First-principles data

When Y₃HfN₄ (R-3m, #166) is calculated with DFT-r2SCAN, the magnetic moment per atom is 0.00 Bohr magnetons per atom. When CaSnSe₂ (R-3m, #166) is calculated with DFT-r2SCAN, the magnetic moment per atom is 0.00 Bohr magnetons per atom. When Zn8In7Al8SbO32 (C2/m) is calculated with r2SCANh, the magnetic moment per atom is 0.00 Bohr magnetons per atom. We ran DFT-r2SCAN on Bi₃InO₆ (Cmc2₁, #36) and found that its magnetic moment per atom is 0.00 Bohr magnetons per atom. When Sb₂Te₂S (R-3m, #166) is calculated with vdW-DF3-opt2, the magnetic moment per atom is 0.00 Bohr magnetons per atom. We ran DFT-HSE06 on Bi₂Au₄O₅ (Pnna, #52) and found that its magnetic moment per atom is 0.00 Bohr magnetons per atom. We ran r2SCAN+rVV10 on Nd₅GaBi₃ (P6₃/mcm, #193) (remark: 4f moments left out) and found that its magnetic moment per atom is 0.00 Bohr magnetons per atom. We ran DFT-r2SCAN on TlTi₈Nb₈Sb₇O₄₈ (P1, #1) and found that its magnetic moment per atom is 0.00 Bohr magnetons per atom. When Nb₅Al₃ (I4/mcm, #140) is calculated with DFT-r2SCAN, the magnetic moment per atom is 0.00 Bohr magnetons per atom. When Rh2UO6 (P42/mnm) is calculated with DFT-HSE06, the magnetic moment per atom is 0.00 Bohr magnetons per atom. When Ag2VO2(PO4) (C2/m) is calculated with DFT-r2SCAN, the magnetic moment per atom is 0.00 Bohr magnetons per atom. We ran DFT-r2SCAN on TaAl₃ (R-3m, #166) and found that its magnetic moment per atom is 0.00 Bohr magnetons per atom. We ran DFT-r2SCAN on MnGe₂Se₄ (Ama2, #40) and found that its magnetic moment per atom is 0.00 Bohr magnetons per atom. We ran DFT-r2SCAN on Sr₂Ga₃ (Cmcm, #63) and found that its magnetic moment per atom is 0.00 Bohr magnetons per atom. When Lu₈Bi₇TeO₃₂ (C2, #5) is calculated with DFT-HSE06, the magnetic moment per atom is 0.00 Bohr magnetons per atom. When Sr₂DyMoO₆ (P2₁/c, #14) is calculated with DFT-HSE06 (remark: 4f moments left out; the magnetic order is undecided), the magnetic moment per atom is 0.10 Bohr magnetons per atom. We ran r2SCAN+rVV10 on Pb3GeO5 (P21) and found that its magnetic moment per atom is 0.00 Bohr magnetons per atom. When LiAg₇Cd₁₆Al₈S₃₂ (I-42m, #121) is calculated with r2SCANh, the magnetic moment per atom is 0.00 Bohr magnetons per atom. We ran r2SCAN+rVV10 on Ir₂VTe₂ (Pnma, #62) and found that its magnetic moment per atom is 0.00 Bohr magnetons per atom. We ran r2SCANh on Rb4AuI3 (Cmmm) and found that its magnetic moment per atom is 0.00 Bohr magnetons per atom. We ran DFT-r2SCAN on GaNbO₄ (C2/m, #12) and found that its magnetic moment per atom is 0.00 Bohr magnetons per atom. We ran DFT-r2SCAN on In₃GeO₆ (Cmc2₁, #36) and found that its magnetic moment per atom is 0.00 Bohr magnetons per atom. We ran DFT-r2SCAN on TiGa₂ (I4₁/amd, #141) and found that its magnetic moment per atom is 0.00 Bohr magnetons per atom. When Ti₃TaN (Pm-3m, #221) is calculated with DFT-r2SCAN, the magnetic moment per atom is 0.00 Bohr magnetons per atom. We ran r2SCANh on Ga₃Nb₁₂SbO₃₆ (Cm, #8) and found that its magnetic moment per atom is 0.00 Bohr magnetons per atom. When wurtzite LiBr is calculated with HSE06+D3, the magnetic moment per atom is 0.00 Bohr magnetons per atom. We ran DFT-r2SCAN on Ti2Te (Pnma) (remark: the magnetic order is undecided) and found that its magnetic moment per atom is 0.00 Bohr magnetons per atom. We ran DFT-r2SCAN on Ti₈BC₇ (Fm-3m, #225) and found that its magnetic moment per atom is 0.00 Bohr magnetons per atom. We ran DFT-r2SCAN on YS₂ (P2₁/c, #14) and found that its magnetic moment per atom is 0.00 Bohr magnetons per atom. We ran DFT-r2SCAN on HfTi₆Mn₂ (C2/m, #12) and found that its magnetic moment per atom is 0.00 Bohr magnetons per atom. When CeThCN (R3m) is calculated with DFT-r2SCAN (remark: the magnetic order is undecided), the magnetic moment per atom is 0.00 Bohr magnetons per atom. When RbNaS (P4/nmm, #129) is calculated with r2SCAN+rVV10, the magnetic moment per atom is 0.00 Bohr magnetons per atom.